| Crystal | Space group | Case | Theory | Atomic volume [Å^3/atom] |
|---|---|---|---|---|
| ScLuSi | I4/mmm | - | DFT (PBEsol) | 21.0 |
| Zn5Pb3S6Te2 | P3m1 | - | r2SCAN meta-GGA | 26.8 |
| Ti2ZrN3 | I4/mmm | uniaxial [110] strain of -0.75% | r2SCAN meta-GGA | 10.5 |
| LiNbS3 | R-3 | - | MACE-MPA-0 (machine-learned potential) | 20.0 |